Simulation summary

La5Tl3 (space group C2/c), neutral La-on-Tl antisite (next to 8 La and 2 Tl), 32-atom cell by PBEsol → avg. 1NN radial relaxation around the defect (+ outward, − inward) 0.017 Å, greatest distance moved by any host atom 0.088 Å
Au3InSb2 (110) surface (space group I4/mmm), slab thickness = 5.6 Å by vdW-DF → workfunction 4.5 eV